Calculated properties

Calculations on the reaction Si2H6* → 2 SiH3* on Rh(111) precovered with 1.3 hfac per nm² (1.57 nm² cell, hfac: hexafluoroacetylacetonate) with rev-vdW-DF2 (remark: not checked against measurements; it may split as it lands) yield a surface reaction energy ΔE, each adsorbate in its own cell of -4.70 eV.

Calculations on the reaction hfac* + HI* → Hhfac* + I* on Cu(111) (Hhfac: hexafluoroacetylacetone (enol), hfac: hexafluoroacetylacetonate) with r2SCAN+rVV10//rev-vdW-DF2 (remark: not checked against measurements) yield a surface reaction energy ΔE, each adsorbate in its own cell of -1.39 eV.

Calculations on the reaction cyclo[CCCHCH(O)CH]* → CHCCCHCHO* on Ir(100) with optB88-vdW//rev-vdW-DF2 (remark: not checked against measurements) yield a surface reaction energy ΔE, each adsorbate in its own cell of -0.36 eV.

Calculations on CH3CH2I* → CH2CH2I* + H* on Ru(0001) precovered with 2.0 CH2CHCHCH2/nm² (cell cross-section 1.02 nm^2) with rev-vdW-DF2 (remark: not checked against measurements; an adsorbed state may be short-lived) yield a surface reaction energy ΔE, each adsorbate in its own cell of 0.23 eV.

Calculations on the decomposition of adsorbed SiHN(C(CH3)(NCH3))(CH3) to adsorbed SiN(C(CH3)(NCH3))(CH3) and adsorbed H over the Co/Si-terminated (110) surface of CoSi2 with RPBE//rev-vdW-DF2 (remark: not checked against measurements) yield a surface reaction energy ΔE, each adsorbate in its own cell of -0.90 eV.

With rev-vdW-DF2, we obtain for CH3CHNH* → CH3CNH* + H* on Pt(111) (remark: not checked against measurements) a surface reaction energy ΔE, each adsorbate in its own cell of -0.40 eV.

Calculations on *Al(CH3CH(CH2)CH3)3F → *Al(CH3CH(CH2)CH3)2F + *CH3CH(CH2)CH3 on RuAl(110) (Al/Ru termination) with rev-vdW-DF2 (remark: this method puts whole depositions too far uphill) yield a surface reaction energy ΔE, each adsorbate in its own cell of -1.18 eV.

With r2SCAN+rVV10//rev-vdW-DF2, we obtain for the reaction Hf(N(CH3)2)2CpN* + H* → Hf(N(CH3)2)CpN* + HN(CH3)2* on Hf/N-terminated HfN(100) (remark: this method puts whole depositions too far uphill) a surface reaction energy ΔE, each adsorbate in its own cell of 0.54 eV.

With RPBE//r2SCAN+rVV10, we obtain for the reaction SiH3* → SiH2* + H* (decomposition of an adsorbed fragment; the group's H moves to a surface Si atom that is three or more bonds from its site) at the two atoms of one dimer (Si-SiH3 and Si-H) on otherwise clean Si(001)-2×1, with one Ge atom just under the site (2.36 nm² cell) (remark: not checked against measurements; a bare dimer is flat rather than buckled in some state) a ΔrE of 0.74 eV and a reaction energy for forming the product at the most favourable site found of -0.76 eV.

Calculations on the reaction N-SiH(NMe2)2* + N → N-Si(NMe2)2* + NH (hydrogen abstraction by a radical; following N-H* + SiH(NMe2)3 → N-SiH(NMe2)2* + HNMe2; the grafted Si is bonded to one NH of the surface) on β-Si3N4(0001) with 6.0 NH2 and 6.0 NH per nm² (1.50 nm² cell) with HSE06-D3(BJ)//r2SCAN+rVV10 (remark: not checked against measurements) yield a reaction energy after byproduct desorption, relative to the separated reactants of 0.41 eV, an energy of the separated products relative to the separated reactants for the best site identified of 0.36 eV, a reaction energy ΔEr before product desorption, referenced to the separated reactants of 0.19 eV and a desorption energy of the gas-phase product of 0.21 eV.

With r2SCAN+rVV10//rev-vdW-DF2, we obtain for the surface reaction SiCl(CH3)3_ads → SiCl(CH3)2_ads + CH3_ads over Ni(111) (remark: not checked against measurements) a surface reaction energy ΔE, each adsorbate in its own cell of -0.65 eV.

Calculations on the reaction Zn-O + H2 → Zn-H + H-O of one molecule with one Zn-O bond in non-crystalline InGaZnO4 (at one 1.97 Å bond chosen for a low-energy saddle point, where the Zn under attack has 4 O neighbours and the leaving O has 2 Zn and 2 In, its other bonds lying at 84°, 113° and 166° to this one) with PBE0-D3(BJ) on r2SCAN+rVV10 geometries (remark: the same calculation in r2SCAN+rVV10 missed its lab check on reaction energies; a learned potential made the glass; other bonds change too; the search is unsure in glasses with a metal; reducing the cations instead may be far more favourable) yield an overall reaction energy from the free gas molecule and guest-free glass to the product (negative if downhill) of 0.30 eV.

With optB88-vdW//rev-vdW-DF2, we obtain for SiH2I2* scission to SiHI2* + H* on Si-terminated PtSi (011) (axis convention b < a < c) precovered by 6.3 I nm⁻² (cell cross-section 1.58 nm^2) (remark: not checked against measurements; the surface itself rearranges) a surface reaction energy ΔE, each adsorbate in its own cell of 0.88 eV.

With HSE06-D3(BJ)//r2SCAN+rVV10 with a ωB97M-V cluster correction, we obtain for the etch step F2(g) → F (on a further I) + F (on a further I), with none of the surface's bonds parted, and I-I formed (the first reaction of F2 near the Si-Si dimer bond of (*Si)2(*SiI)SiI) on iodine-passivated Si(100)-2×1 surface with one iodine atom on each dimer atom (supercell cross-section 1.18 nm²) (remark: not checked against measurements; includes the strain of a crowded layer) a reaction energy from separated reactants to product of -0.90 eV.

With rev-vdW-DF2, we obtain for cleavage of hydrogen from surface-bound CHNH, with CNH and H both staying adsorbed, on Ni2Al3(10-11) terminated by aluminum (remark: not checked against measurements) a surface reaction energy ΔE, each adsorbate in its own cell of 0.86 eV.

Calculations on the reaction Al(iPr-amd)(C2H5)2* → Al(C2H5)2* + iPr-amd* on Al/Cu-terminated η2-CuAl(001) (axes b < c < a) (iPr-amd: N,N'-diisopropylacetamidinate) with RPBE//rev-vdW-DF2 (remark: this method puts whole depositions too far uphill) yield a surface reaction energy ΔE, each adsorbate in its own cell of -1.21 eV.